Relaxed structures from a DFT study of H on N's site at the threading edge (a-type) dislocation in AlN (P63mc)

They can include metastable forms and reference structures, such as a clean host or a free molecule. Learned potentials proposed many of the starting structures, and made any amorphous part.

The defect in the perfect supercell (Al336HN335, charge -1, net moment 1 μB), relaxed in r2SCAN:
672
Lattice="17.088 -18.8346 0 20.1949 18.8346 0 0 0 9.9566" pbc="T T T"
Al 2.945 1.81 0.011
N 17.058 -17.024 1.912
N 15.522 -14.335 1.885
N 18.643 -14.339 1.882
N 21.763 -14.333 1.889
N 10.873 -11.659 1.885
N 13.977 -11.653 1.886
N 17.086 -11.654 1.886
N 20.197 -11.653 1.887
N 23.307 -11.652 1.888
N 9.32 -8.97 1.886
N 12.425 -8.966 1.886
N 15.533 -8.966 1.887
N 18.641 -8.966 1.887
N 21.75 -8.965 1.888
N 24.858 -8.965 1.888
N 7.766 -6.28 1.884
N 10.872 -6.278 1.886
N 13.979 -6.277 1.887
N 17.087 -6.277 1.888
N 20.195 -6.277 1.888
N 23.303 -6.277 1.888
N 26.41 -6.277 1.887
N 29.516 -6.279 1.886
N 6.212 -3.591 1.88
N 9.319 -3.588 1.884
N 12.426 -3.587 1.886
N 15.533 -3.587 1.887
N 18.641 -3.587 1.888
N 21.748 -3.587 1.888
N 24.856 -3.588 1.887
N 27.963 -3.588 1.886
N 31.07 -3.589 1.883
N 1.553 -0.934 1.899
N 4.659 -0.9 1.87
N 7.765 -0.898 1.882
N 10.872 -0.898 1.885
N 13.979 -0.898 1.887
N 17.087 -0.898 1.888
N 20.195 -0.898 1.888
N 23.302 -0.898 1.887
N 26.41 -0.898 1.886
N 29.517 -0.898 1.884
N 32.624 -0.899 1.88
N 35.729 -0.902 1.867
N 3.147 1.817 1.929
N 6.219 1.795 1.873
N 9.319 1.793 1.883
N 12.425 1.792 1.886
N 15.533 1.792 1.887
N 18.641 1.791 1.888
N 21.749 1.791 1.887
N 24.856 1.791 1.887
N 27.964 1.792 1.885
N 31.071 1.792 1.881
N 34.172 1.795 1.869
N 7.77 4.486 1.887
N 10.874 4.484 1.887
N 13.98 4.482 1.887
N 17.087 4.481 1.887
N 20.195 4.481 1.887
N 23.302 4.481 1.887
N 26.41 4.481 1.886
N 29.516 4.483 1.885
N 32.621 4.485 1.884
N 9.322 7.176 1.887
N 12.428 7.174 1.887
N 15.534 7.172 1.887
N 18.641 7.171 1.886
N 21.748 7.17 1.886
N 24.856 7.171 1.886
N 27.962 7.173 1.886
N 10.875 9.866 1.887
N 13.981 9.864 1.886
N 17.087 9.86 1.885
N 20.194 9.859 1.885
N 23.302 9.86 1.885
N 26.409 9.862 1.885
N 18.64 12.548 1.883
N 21.748 12.547 1.882
N 24.856 12.549 1.883
N 15.534 12.553 1.884
N 17.088 15.242 1.879
N 20.191 15.23 1.877
N 23.304 15.233 1.877
Al 1.556 0.9 2.388
Al 13.987 -15.251 2.47
Al 17.085 -15.238 2.461
Al 20.201 -15.233 2.471
Al 12.43 -12.559 2.474
Al 15.533 -12.554 2.476
Al 18.641 -12.558 2.473
Al 21.75 -12.552 2.478
Al 10.874 -9.867 2.475
Al 13.98 -9.865 2.476
Al 17.087 -9.867 2.476
Al 20.194 -9.867 2.476
Al 23.303 -9.864 2.477
Al 26.408 -9.866 2.476
Al 9.318 -7.175 2.474
Al 12.425 -7.175 2.476
Al 15.533 -7.176 2.476
Al 18.641 -7.176 2.477
Al 21.748 -7.175 2.477
Al 24.856 -7.175 2.477
Al 27.964 -7.175 2.476
Al 4.658 -4.487 2.47
Al 7.762 -4.484 2.472
Al 10.87 -4.484 2.475
Al 13.978 -4.485 2.476
Al 17.086 -4.485 2.477
Al 20.194 -4.485 2.477
Al 23.303 -4.485 2.477
Al 26.411 -4.484 2.476
Al 29.519 -4.484 2.474
Al 3.106 -1.801 2.461
Al 6.205 -1.793 2.466
Al 9.313 -1.793 2.473
Al 12.422 -1.794 2.475
Al 15.531 -1.795 2.477
Al 18.64 -1.795 2.477
Al 21.749 -1.795 2.477
Al 24.858 -1.794 2.476
Al 27.967 -1.794 2.474
Al 31.076 -1.793 2.471
Al 34.184 -1.793 2.463
Al 4.668 0.895 2.466
Al 7.76 0.898 2.468
Al 10.868 0.896 2.474
Al 13.977 0.896 2.476
Al 17.086 0.895 2.477
Al 20.195 0.895 2.477
Al 23.304 0.895 2.476
Al 26.413 0.896 2.475
Al 29.522 0.896 2.472
Al 32.631 0.898 2.465
Al 35.727 0.895 2.455
Al 6.209 3.585 2.474
Al 9.316 3.586 2.475
Al 12.424 3.586 2.476
Al 15.532 3.586 2.476
Al 18.641 3.586 2.477
Al 21.749 3.585 2.476
Al 24.858 3.586 2.476
Al 27.966 3.586 2.474
Al 31.074 3.585 2.472
Al 7.765 6.277 2.476
Al 10.872 6.276 2.476
Al 13.979 6.276 2.476
Al 17.087 6.276 2.476
Al 20.195 6.276 2.476
Al 23.303 6.276 2.475
Al 26.411 6.276 2.475
Al 29.518 6.276 2.474
Al 12.427 8.968 2.476
Al 15.534 8.967 2.475
Al 18.641 8.966 2.475
Al 21.749 8.966 2.474
Al 24.856 8.967 2.474
Al 27.963 8.967 2.475
Al 13.983 11.659 2.474
Al 17.088 11.657 2.473
Al 20.195 11.657 2.472
Al 23.301 11.657 2.472
Al 26.408 11.658 2.473
Al 18.643 14.346 2.47
Al 21.748 14.349 2.468
Al 15.539 14.35 2.471
Al 20.195 17.032 2.46
N 1.553 0.893 4.322
N 35.709 0.882 4.347
N 13.981 -15.25 4.371
N 17.087 -15.232 4.355
N 20.196 -15.231 4.364
N 12.427 -12.557 4.374
N 15.532 -12.552 4.375
N 18.641 -12.551 4.375
N 21.751 -12.551 4.378
N 10.873 -9.866 4.375
N 13.979 -9.863 4.376
N 17.087 -9.863 4.376
N 20.195 -9.863 4.377
N 23.303 -9.863 4.377
N 26.409 -9.866 4.377
N 9.32 -7.177 4.375
N 12.426 -7.174 4.376
N 15.533 -7.173 4.376
N 18.641 -7.173 4.377
N 21.749 -7.173 4.377
N 24.856 -7.174 4.377
N 27.963 -7.176 4.376
N 4.661 -4.491 4.37
N 7.767 -4.488 4.372
N 10.872 -4.485 4.375
N 13.979 -4.484 4.376
N 17.087 -4.484 4.377
N 20.195 -4.484 4.377
N 23.302 -4.484 4.377
N 26.41 -4.484 4.376
N 29.516 -4.486 4.374
N 3.119 -1.805 4.357
N 6.216 -1.8 4.367
N 9.32 -1.795 4.373
N 12.426 -1.794 4.375
N 15.533 -1.794 4.377
N 18.641 -1.794 4.377
N 21.748 -1.794 4.377
N 24.856 -1.794 4.376
N 27.963 -1.795 4.375
N 31.069 -1.796 4.371
N 34.172 -1.801 4.364
N 4.68 0.883 4.357
N 7.768 0.896 4.371
N 10.873 0.896 4.375
N 13.979 0.896 4.376
N 17.087 0.896 4.377
N 20.195 0.896 4.377
N 23.302 0.896 4.376
N 26.41 0.896 4.375
N 29.517 0.896 4.373
N 32.621 0.895 4.367
N 6.214 3.585 4.375
N 9.32 3.587 4.375
N 12.427 3.586 4.376
N 15.533 3.586 4.377
N 18.641 3.585 4.377
N 21.748 3.585 4.376
N 24.856 3.585 4.376
N 27.963 3.586 4.375
N 31.069 3.586 4.373
N 7.768 6.279 4.376
N 10.874 6.277 4.376
N 13.98 6.276 4.376
N 17.087 6.275 4.376
N 20.195 6.275 4.376
N 23.302 6.275 4.375
N 26.409 6.275 4.375
N 29.516 6.277 4.375
N 12.428 8.967 4.376
N 15.534 8.965 4.375
N 18.641 8.964 4.375
N 21.748 8.964 4.374
N 24.855 8.965 4.374
N 27.962 8.966 4.375
N 13.981 11.657 4.375
N 17.087 11.654 4.373
N 20.194 11.653 4.372
N 23.302 11.654 4.372
N 26.409 11.655 4.373
N 15.534 14.346 4.371
N 18.64 14.342 4.37
N 21.748 14.344 4.368
N 20.183 17.029 4.356
Al 17.081 -17.045 4.891
Al 1.553 -0.895 4.908
Al 3.11 1.789 4.9
Al 15.542 -14.354 4.964
Al 18.64 -14.355 4.963
Al 21.742 -14.353 4.968
Al 10.877 -11.662 4.964
Al 13.983 -11.662 4.965
Al 17.089 -11.663 4.965
Al 20.193 -11.663 4.966
Al 23.3 -11.661 4.967
Al 9.321 -8.97 4.964
Al 12.427 -8.97 4.965
Al 15.534 -8.971 4.965
Al 18.641 -8.971 4.966
Al 21.747 -8.97 4.966
Al 24.855 -8.969 4.966
Al 7.765 -6.279 4.963
Al 10.872 -6.278 4.964
Al 13.979 -6.279 4.965
Al 17.087 -6.28 4.966
Al 20.194 -6.28 4.966
Al 23.302 -6.279 4.966
Al 26.41 -6.279 4.965
Al 29.517 -6.279 4.964
Al 6.21 -3.588 4.96
Al 9.316 -3.587 4.963
Al 12.424 -3.588 4.965
Al 15.532 -3.589 4.966
Al 18.64 -3.589 4.966
Al 21.748 -3.589 4.966
Al 24.857 -3.588 4.965
Al 27.965 -3.588 4.964
Al 31.073 -3.588 4.962
Al 4.658 -0.899 4.956
Al 7.761 -0.897 4.96
Al 10.869 -0.898 4.964
Al 13.977 -0.898 4.965
Al 17.086 -0.898 4.966
Al 20.194 -0.898 4.966
Al 23.303 -0.898 4.966
Al 26.412 -0.898 4.965
Al 29.521 -0.898 4.962
Al 32.629 -0.897 4.957
Al 35.731 -0.899 4.952
Al 6.207 1.789 4.965
Al 9.314 1.792 4.964
Al 12.423 1.792 4.965
Al 15.531 1.792 4.966
Al 18.64 1.792 4.966
Al 21.749 1.792 4.966
Al 24.858 1.792 4.965
Al 27.967 1.792 4.964
Al 31.076 1.791 4.961
Al 34.183 1.788 4.96
Al 7.761 4.481 4.964
Al 10.87 4.482 4.965
Al 13.978 4.482 4.965
Al 17.086 4.482 4.966
Al 20.195 4.482 4.965
Al 23.303 4.482 4.965
Al 26.412 4.482 4.964
Al 29.52 4.482 4.963
Al 32.629 4.481 4.961
Al 9.318 7.173 4.965
Al 12.426 7.173 4.965
Al 15.533 7.173 4.965
Al 18.641 7.173 4.965
Al 21.749 7.173 4.964
Al 24.857 7.173 4.964
Al 27.964 7.173 4.964
Al 10.874 9.865 4.965
Al 13.981 9.864 4.965
Al 17.088 9.864 4.964
Al 20.195 9.864 4.963
Al 23.302 9.864 4.963
Al 26.409 9.864 4.963
Al 15.536 12.556 4.963
Al 18.642 12.555 4.961
Al 21.748 12.556 4.96
Al 24.854 12.556 4.962
Al 17.091 15.247 4.959
Al 20.195 15.249 4.958
Al 23.3 15.249 4.959
N 17.048 -17.043 6.767
N 1.553 -0.906 6.801
N 3.136 1.786 6.78
N 15.54 -14.353 6.861
N 18.641 -14.356 6.86
N 21.742 -14.353 6.864
N 10.874 -11.66 6.864
N 13.981 -11.659 6.864
N 17.089 -11.659 6.864
N 20.194 -11.659 6.865
N 23.302 -11.658 6.866
N 9.32 -8.97 6.864
N 12.427 -8.968 6.864
N 15.534 -8.968 6.865
N 18.641 -8.967 6.865
N 21.748 -8.968 6.866
N 24.856 -8.968 6.866
N 7.766 -6.28 6.863
N 10.873 -6.278 6.864
N 13.98 -6.278 6.865
N 17.087 -6.277 6.866
N 20.195 -6.277 6.866
N 23.302 -6.278 6.866
N 26.41 -6.278 6.865
N 29.516 -6.279 6.864
N 6.212 -3.59 6.86
N 9.318 -3.588 6.863
N 12.426 -3.588 6.865
N 15.533 -3.588 6.866
N 18.641 -3.588 6.866
N 21.748 -3.588 6.866
N 24.856 -3.588 6.865
N 27.963 -3.588 6.864
N 31.07 -3.589 6.862
N 4.659 -0.902 6.855
N 7.764 -0.898 6.86
N 10.871 -0.898 6.864
N 13.979 -0.898 6.865
N 17.087 -0.898 6.866
N 20.195 -0.898 6.866
N 23.302 -0.898 6.866
N 26.41 -0.898 6.865
N 29.518 -0.899 6.862
N 32.624 -0.899 6.857
N 35.729 -0.903 6.851
N 6.21 1.791 6.866
N 9.316 1.792 6.864
N 12.424 1.792 6.865
N 15.532 1.792 6.866
N 18.64 1.791 6.866
N 21.749 1.791 6.866
N 24.857 1.791 6.865
N 27.965 1.791 6.864
N 31.072 1.791 6.862
N 34.177 1.79 6.861
N 7.765 4.484 6.863
N 10.872 4.483 6.865
N 13.979 4.482 6.865
N 17.087 4.481 6.866
N 20.195 4.481 6.865
N 23.302 4.481 6.865
N 26.41 4.481 6.864
N 29.517 4.482 6.863
N 32.624 4.484 6.861
N 9.32 7.175 6.865
N 12.427 7.173 6.865
N 15.534 7.172 6.865
N 18.641 7.171 6.865
N 21.748 7.171 6.864
N 24.856 7.171 6.864
N 27.963 7.173 6.864
N 10.875 9.865 6.865
N 13.981 9.864 6.864
N 17.087 9.862 6.864
N 20.195 9.86 6.863
N 23.302 9.861 6.863
N 26.409 9.863 6.863
N 15.535 12.554 6.863
N 18.641 12.551 6.861
N 21.748 12.55 6.859
N 24.855 12.553 6.861
N 17.088 15.243 6.859
N 20.195 15.243 6.856
N 23.3 15.244 6.857
Al 13.993 -15.25 7.448
Al 4.654 -4.482 7.449
Al 3.091 -1.782 7.443
Al 6.202 -1.791 7.449
Al 31.077 -1.793 7.45
Al 34.186 -1.792 7.447
Al 1.541 0.926 7.364
Al 4.634 0.897 7.439
Al 32.635 0.896 7.45
Al 35.752 0.896 7.436
Al 18.646 14.352 7.449
Al 21.747 14.351 7.447
Al 20.208 17.052 7.444
Al 17.103 -15.283 7.463
Al 20.178 -15.282 7.464
Al 12.432 -12.56 7.452
Al 15.539 -12.566 7.453
Al 18.641 -12.571 7.455
Al 21.743 -12.565 7.455
Al 10.875 -9.868 7.453
Al 13.982 -9.869 7.454
Al 17.088 -9.871 7.455
Al 20.193 -9.871 7.455
Al 23.3 -9.868 7.455
Al 26.408 -9.867 7.455
Al 9.318 -7.175 7.453
Al 12.426 -7.176 7.454
Al 15.533 -7.177 7.455
Al 18.641 -7.178 7.455
Al 21.748 -7.177 7.455
Al 24.856 -7.176 7.455
Al 27.963 -7.176 7.454
Al 7.761 -4.483 7.451
Al 10.869 -4.484 7.453
Al 13.978 -4.485 7.454
Al 17.086 -4.486 7.455
Al 20.194 -4.486 7.455
Al 23.303 -4.485 7.455
Al 26.411 -4.485 7.454
Al 29.519 -4.484 7.452
Al 9.312 -1.793 7.452
Al 12.422 -1.794 7.454
Al 15.531 -1.795 7.455
Al 18.64 -1.795 7.455
Al 21.749 -1.795 7.455
Al 24.858 -1.795 7.454
Al 27.967 -1.794 7.453
Al 7.754 0.896 7.453
Al 10.866 0.896 7.454
Al 13.976 0.896 7.455
Al 17.085 0.895 7.455
Al 20.195 0.895 7.455
Al 23.304 0.895 7.455
Al 26.413 0.896 7.454
Al 29.523 0.896 7.452
Al 6.202 3.586 7.452
Al 9.313 3.586 7.453
Al 12.423 3.586 7.454
Al 15.532 3.586 7.455
Al 18.64 3.586 7.455
Al 21.749 3.586 7.455
Al 24.858 3.586 7.454
Al 27.967 3.586 7.453
Al 31.077 3.585 7.451
Al 7.763 6.275 7.455
Al 10.871 6.276 7.454
Al 13.979 6.276 7.455
Al 17.087 6.276 7.454
Al 20.195 6.276 7.454
Al 23.303 6.276 7.454
Al 26.411 6.276 7.453
Al 29.519 6.276 7.453
Al 12.427 8.967 7.454
Al 15.534 8.967 7.454
Al 18.641 8.967 7.453
Al 21.749 8.967 7.453
Al 24.856 8.967 7.453
Al 27.963 8.967 7.453
Al 13.983 11.659 7.453
Al 17.09 11.659 7.452
Al 20.195 11.658 7.451
Al 23.301 11.659 7.451
Al 26.407 11.659 7.452
Al 15.539 14.351 7.451
H 18.638 -16.781 8.634
N 13.978 -15.244 9.346
N 4.658 -4.49 9.348
N 3.097 -1.809 9.34
N 6.199 -1.786 9.349
N 34.187 -1.789 9.346
N 4.575 0.917 9.343
N 32.647 0.899 9.349
N 35.811 0.913 9.338
N 18.64 14.339 9.347
N 21.748 14.335 9.346
N 20.196 17.015 9.34
N 17.058 -15.214 9.361
N 20.231 -15.206 9.361
N 12.426 -12.556 9.353
N 18.642 -12.551 9.353
N 15.527 -12.544 9.352
N 21.757 -12.54 9.354
N 10.872 -9.866 9.353
N 13.978 -9.861 9.353
N 17.087 -9.862 9.354
N 20.195 -9.861 9.355
N 23.305 -9.859 9.354
N 26.41 -9.865 9.355
N 9.318 -7.175 9.353
N 12.425 -7.173 9.354
N 15.533 -7.173 9.355
N 18.641 -7.173 9.355
N 21.749 -7.172 9.355
N 24.857 -7.172 9.355
N 27.964 -7.175 9.354
N 7.762 -4.483 9.351
N 10.87 -4.483 9.353
N 13.978 -4.483 9.354
N 17.087 -4.483 9.355
N 20.195 -4.483 9.355
N 23.303 -4.483 9.355
N 26.411 -4.483 9.354
N 29.518 -4.484 9.352
N 9.312 -1.791 9.352
N 12.423 -1.793 9.354
N 15.532 -1.794 9.355
N 18.64 -1.794 9.355
N 21.749 -1.794 9.355
N 24.857 -1.794 9.354
N 27.966 -1.793 9.353
N 31.076 -1.793 9.35
N 7.741 0.9 9.351
N 10.864 0.897 9.354
N 13.977 0.896 9.355
N 17.086 0.896 9.355
N 20.195 0.896 9.355
N 23.303 0.896 9.355
N 26.412 0.896 9.354
N 29.525 0.896 9.352
N 6.218 3.592 9.35
N 9.32 3.587 9.352
N 12.426 3.586 9.354
N 15.533 3.585 9.355
N 18.641 3.585 9.355
N 21.749 3.585 9.355
N 24.856 3.585 9.354
N 27.964 3.585 9.353
N 31.07 3.586 9.35
N 7.77 6.28 9.355
N 10.875 6.277 9.354
N 13.98 6.276 9.354
N 17.087 6.275 9.354
N 20.195 6.274 9.354
N 23.302 6.274 9.354
N 26.409 6.275 9.353
N 29.515 6.276 9.353
N 12.428 8.968 9.354
N 15.534 8.965 9.353
N 18.64 8.964 9.353
N 21.748 8.963 9.352
N 24.856 8.964 9.353
N 27.962 8.966 9.353
N 13.982 11.658 9.353
N 17.087 11.654 9.351
N 20.194 11.651 9.35
N 23.302 11.652 9.35
N 26.408 11.656 9.351
N 15.538 14.35 9.35
Al 17.275 -17.048 9.942
Al 18.642 -14.365 9.936
Al 15.529 -14.345 9.943
Al 21.758 -14.338 9.947
Al 10.876 -11.661 9.942
Al 13.98 -11.657 9.942
Al 17.088 -11.664 9.941
Al 20.194 -11.664 9.942
Al 23.303 -11.655 9.944
Al 9.32 -8.969 9.942
Al 12.426 -8.968 9.943
Al 15.534 -8.97 9.943
Al 18.641 -8.971 9.943
Al 21.748 -8.97 9.944
Al 24.856 -8.967 9.944
Al 7.763 -6.276 9.941
Al 10.871 -6.277 9.942
Al 13.979 -6.278 9.943
Al 17.087 -6.28 9.944
Al 20.194 -6.279 9.944
Al 23.302 -6.279 9.944
Al 26.411 -6.278 9.944
Al 29.518 -6.278 9.942
Al 6.202 -3.58 9.937
Al 9.313 -3.585 9.941
Al 12.423 -3.587 9.943
Al 15.532 -3.588 9.944
Al 18.64 -3.589 9.944
Al 21.749 -3.589 9.944
Al 24.857 -3.588 9.944
Al 27.966 -3.587 9.942
Al 31.076 -3.585 9.94
Al 4.622 -0.883 9.927
Al 7.75 -0.893 9.939
Al 10.864 -0.897 9.942
Al 13.976 -0.898 9.943
Al 17.085 -0.898 9.944
Al 20.194 -0.898 9.944
Al 23.304 -0.898 9.944
Al 26.413 -0.898 9.943
Al 29.524 -0.897 9.94
Al 32.639 -0.894 9.936
Al 35.763 -0.885 9.923
Al 1.544 -0.819 9.921
Al 6.161 1.797 9.931
Al 9.3 1.792 9.94
Al 12.418 1.792 9.943
Al 15.53 1.792 9.944
Al 18.64 1.792 9.944
Al 21.749 1.792 9.944
Al 24.859 1.792 9.943
Al 27.971 1.792 9.941
Al 31.089 1.792 9.938
Al 34.229 1.796 9.927
Al 7.763 4.481 9.943
Al 10.869 4.482 9.943
Al 13.978 4.482 9.944
Al 17.086 4.482 9.944
Al 20.195 4.482 9.944
Al 23.303 4.482 9.943
Al 26.412 4.482 9.942
Al 29.521 4.481 9.941
Al 32.628 4.48 9.94
Al 9.319 7.174 9.944
Al 12.426 7.173 9.943
Al 15.533 7.173 9.943
Al 18.641 7.172 9.943
Al 21.749 7.172 9.943
Al 24.857 7.172 9.942
Al 27.964 7.173 9.942
Al 10.875 9.865 9.943
Al 13.981 9.865 9.943
Al 17.088 9.864 9.942
Al 20.195 9.863 9.941
Al 23.302 9.863 9.941
Al 26.409 9.865 9.941
Al 15.538 12.558 9.94
Al 18.642 12.554 9.939
Al 21.748 12.553 9.939
Al 24.853 12.556 9.939
Al 20.199 15.243 9.935
Al 23.293 15.249 9.934
Al 17.098 15.253 9.935
